Calculated properties

When CsLiPtF6 (space group P312, no. 149) is calculated with SCAN (remark: doubtful), the harmonic average of the effective mass of holes over crystal directions is 7.154 mₑ.
We ran DFT-LDA on Ca2HgSSe2 (space group Cmc2_1, no. 36) and found that its harmonic average of the effective mass of holes over crystal directions is 0.936 mₑ.